DFT results

MoRuScO6 (Cmm2) / r²SCAN / density ρ: 5.55 g/cc / energy relative to competing phases: 85 meV/atom / crystal binding energy relative to isolated atoms: 5.92 eV per atom / N(EF): 0.17 per eV per atom
LaP2O6F (P-1) / r2SCAN+rVV10 / density ρ: 3.83 g/cc / crystal binding energy relative to isolated atoms: 5.92 eV per atom
ReFeNi2 (Pmmm) / r²SCAN / density ρ: 12.46 g/cc / energy relative to competing phases: 158 meV/atom / crystal binding energy relative to isolated atoms: 5.34 eV per atom / N(EF): 0.59 per eV per atom
Be4SiO3N2 (I-4m2) / r²SCAN / density ρ: 3.12 g/cc / energy relative to competing phases: 32 meV/atom / crystal binding energy relative to isolated atoms: 6.11 eV per atom
VLiO2 (C2/m) / r2SCAN+U / density ρ: 4.17 g/cc; vs observed: VLiO2 (R-3m): density = 4.4 g/cm³
AlScZnMgS5 (P2_1/m) / optB86b-vdW / density ρ: 2.92 g/cc / energy relative to competing phases: 35 meV/atom
HfPd2O6 (Pmn2_1) / r²SCAN / density ρ: 7.72 g/cc / energy relative to competing phases: 31 meV/atom / crystal binding energy relative to isolated atoms: 5.05 eV per atom
V2TiO6 (Pnnm) / r2SCAN+U / density ρ: 4.51 g/cc / energy relative to competing phases: 12 meV/atom
Co2SrGeO6 (C2/c) / r2SCAN+U / density ρ: 5.11 g/cc / energy relative to competing phases: -12 meV/atom
AlWCa2 (P4/nmm) / r²SCAN / density ρ: 4.77 g/cc / energy relative to competing phases: 346 meV/atom / crystal binding energy relative to isolated atoms: 3.75 eV per atom / N(EF): 0.59 per eV per atom
TaSr3O5 (P6_3/m) / r²SCAN / density ρ: 5.93 g/cc / energy relative to competing phases: 61 meV/atom / crystal binding energy relative to isolated atoms: 6.12 eV per atom
AlGa2SbTe6 (P1) / r2SCAN+rVV10 / density ρ: 5.39 g/cc / energy relative to competing phases: 22 meV/atom / crystal binding energy relative to isolated atoms: 3.10 eV per atom
Mg5Co2Ni6Zn3 (R-3m) / r²SCAN / density ρ: 6.39 g/cc / energy relative to competing phases: 132 meV/atom / crystal binding energy relative to isolated atoms: 3.21 eV per atom / N(EF): 0.25 per eV per atom
W5Nb3Mg2 (Cmcm) / r²SCAN / density ρ: 11.65 g/cc / energy relative to competing phases: 34 meV/atom / crystal binding energy relative to isolated atoms: 6.27 eV per atom / N(EF): 0.44 per eV per atom
hexagonal TiBaHO2 / r²SCAN / density ρ: 5.41 g/cc / energy relative to competing phases: -4 meV/atom / crystal binding energy relative to isolated atoms: 5.42 eV per atom / N(EF): 0.19 per eV per atom
SnCa2PF3 (P-3m1) / r²SCAN / density ρ: 3.77 g/cc / energy relative to competing phases: 11 meV/atom / crystal binding energy relative to isolated atoms: 4.85 eV per atom
ZnInAsTe (R3m) / r2SCAN+rVV10 / density ρ: 5.64 g/cc / energy relative to competing phases: 10 meV/atom / crystal binding energy relative to isolated atoms: 2.91 eV per atom
Mn6V3Nb (P4/mmm) / r²SCAN / density ρ: 6.72 g/cc / energy relative to competing phases: 16 meV/atom / crystal binding energy relative to isolated atoms: 4.11 eV per atom / N(EF): 0.41 per eV per atom
Sc4Si (P-421c) / r²SCAN / density ρ: 3.04 g/cc / energy relative to competing phases: 164 meV/atom / crystal binding energy relative to isolated atoms: 4.42 eV per atom / N(EF): 0.38 per eV per atom
Mo2Nb2Ba3O12 (I4_1/amd) / r²SCAN / density ρ: 6.25 g/cc / crystal binding energy relative to isolated atoms: 6.23 eV per atom
SnHgAs2 (I-42d) / r2SCAN+rVV10 / density ρ: 6.93 g/cc / energy relative to competing phases: 18 meV/atom / crystal binding energy relative to isolated atoms: 2.62 eV per atom / N(EF): 0.01 per eV per atom
MgGe2O5 (P-1), non-spin-polarized / r2SCAN+U / density ρ: 4.92 g/cc
Bi2Cu4O (P2_1/m) / r2SCAN+rVV10 / density ρ: 9.70 g/cc / energy relative to competing phases: 78 meV/atom / crystal binding energy relative to isolated atoms: 3.74 eV per atom / N(EF): 0.27 per eV per atom
GaInSe (P3m1) / r2SCAN+rVV10 / density ρ: 5.69 g/cc / energy relative to competing phases: 140 meV/atom / crystal binding energy relative to isolated atoms: 3.10 eV per atom / N(EF): 0.33 per eV per atom
In3CaGe4 (P-3m1) / r²SCAN / density ρ: 5.40 g/cc / energy relative to competing phases: 89 meV/atom / crystal binding energy relative to isolated atoms: 3.24 eV per atom / N(EF): 0.22 per eV per atom
Ti3C (C2/m) / r²SCAN / density ρ: 4.45 g/cc / energy relative to competing phases: 99 meV/atom / crystal binding energy relative to isolated atoms: 5.88 eV per atom / N(EF): 0.80 per eV per atom
ZnMnVN3 (C2221) / r²SCAN / density ρ: 5.13 g/cc / crystal binding energy relative to isolated atoms: 4.66 eV per atom
B2 SrTe / r2SCAN+rVV10 / density ρ: 5.37 g/cc / energy relative to competing phases: 250 meV/atom / crystal binding energy relative to isolated atoms: 4.01 eV per atom; vs observed: SrTe (Fm-3m): cohesive energy = 165 kcal/mol; SrTe (rock-salt, Fm-3m): density = 4.83 g/cm³
Mn2O3 (C2/c) / r2SCAN+U / density ρ: 3.70 g/cc; vs observed: Mn2O3 (α, Ia-3): density = 4.89 g/cm³ (298 K)
Mn4HTe2Br3 (P3m1) / r2SCAN+rVV10 / density ρ: 4.77 g/cc / energy relative to competing phases: 148 meV/atom / crystal binding energy relative to isolated atoms: 3.20 eV per atom
Li2Zn6MnFeO14C2 (P1) / r2SCAN+U / density ρ: 4.37 g/cc / energy relative to competing phases: 42 meV/atom
AuCrSnTe5 (Pm) / r2SCAN+rVV10 / density ρ: 7.22 g/cc / energy relative to competing phases: 36 meV/atom / crystal binding energy relative to isolated atoms: 3.17 eV per atom / N(EF): 0.29 per eV per atom